- 4H-SiC (P63mc), O on C's site next to Sc on Si's site, 4H polytype, charge 0, spin 1/2, on the hexagonal site of C and the quasi-cubic site of Si, about C1 symmetry, nucleus: Si with 4 C at 1.87 to 1.89 Å, 2.93 Å from the atom with the most spin: r2SCAN on HSE06 geometries (remark: the isotropic part lacks core polarization) ²⁹Si isotropic hf coupling (Axx + Ayy + Azz)/3 -35.5 MHz, ²⁹Si anisotropic HFCC A_aniso (A∥ = A_iso + 2A_aniso) -3.08 MHz